Computed values

## the gas-phase silylation MoO2(acac)2 + SiHCl3 → MoO2(SiCl3)(acac) + Hacac, Hacac: acetylacetone (enol), acac: acetylacetonate
ωB97X-D3(BJ) results
d(Mo-O) for the reacting bond of reactant 1: 2.00 angstrom
BO_Mayer(Mo–O) of the reacting bond in reactant 1: 0.95
net charge on the Mo atom in reactant 1 by Hirshfeld partitioning: 0.93 e
reacting H-Si bond distance in reactant 2: 1.47 angstrom
Mayer's bond order for the reacting hydrogen-silicon bond in the second-listed reactant: 0.94

## the transition state in the aqueous cleavage of the Mo-O bond of MoO2(OH)-OMoO2OH (a cluster model of MoO3) by OH⁻, no further explicit waters, etchant at 1 mol/L, hydrolysis; at this point: Mo-O breaks
B3LYP-D4/C-PCM results
internuclear distance of the scissile Mo–O bond to the leaving group: 2.858 angstrom
abs(ν_imag): 66 1/cm